Computed values

DFT-PBEsol gives neutral Zn_Hf in HfZnCu2S4 in I-4 (32-atom cell) a total magnetic moment per cell of 0.007 μB and a max. atomic spin moment m_s of 0.000 μB.
DFT-PBE gives N_O in nickel monoxide in R-3m (1 in 14) a total magnetic moment per cell of 0.997 μB and a max. atomic spin moment m_s of 1.395 μB.
DFT-PBEsol predicts that In_Si in CdNa2SiO4 in C222_1 (1 in 4) has a total magnetic moment per cell of 1 μB and a max. atomic spin moment m_s of 0.125 μB.
DFT (LDA) predicts that Sn_As in Mg3AsSb in Pm (1 in 6) (remark: doubtful) has a total magnetic moment per cell of 0.228 μB and a max. atomic spin moment m_s of 0.081 μB.
optB86b-vdW predicts that neutral Va_Ge (site 1 of 2) in ordered Ge0.5Si0.5O2 in Cc (24-atom cell) has a total magnetic moment per cell of 4 μB and a max. atomic spin moment m_s of 0.778 μB.
DFT-PBE gives neutral As_Al (site 2 of 2) in Al2BAs3 in P3m1 (24-atom cell) (remark: doubtful) a total magnetic moment per cell of 0.215 μB and a max. atomic spin moment m_s of 0.025 μB.
DFT-PBEsol predicts that a neutral Cu vacancy in CuNi2O4 in Fd-3m (28-atom cell) (remark: doubtful) has a total magnetic moment per cell of 0.015 μB.
PBE+D3(BJ) predicts that neutral Va_Mo (next to 6 S) in ordered Mo0.5W0.5S1.5Se0.5 in P3m1 (36-atom cell) (remark: doubtful: the moment doesn't fit the electron count, so bands are partly filled on this k-mesh) has a total magnetic moment per cell of 1.361 μB and a max. atomic spin moment m_s of 0.140 μB.